amorphous InGaZnO4 (cooled at 270 K/ps), 24 Zn atoms, defect-free, quenched sample 8 / r2SCAN meta-GGA (remark: such values missed their lab check; a learned potential made the glass) / average absolute nuclear quadrupole coupling constant C_Q of ⁶⁷Zn across all sites: 26.3 MHz / average magnitude of C_Q(⁶⁷Zn) for the 19 Zn atoms bonded to 4 O: 26.4 MHz / average magnitude of C_Q(⁶⁷Zn) for the 4 Zn atoms bonded to 5 O: 20.7 MHz